In2GaAlN4 (P3m1) / PET-OMat-S (machine-learned potential) / mean atomic volume: 13.6 Å³/atom
ZnO (No. 216), uniaxial strain ∥ [110]: -0.8% / CHGNet 0.3.0 (machine-learned potential) / lowest zone-center optical phonon frequency (negative if imaginary): 331.1 cm^-1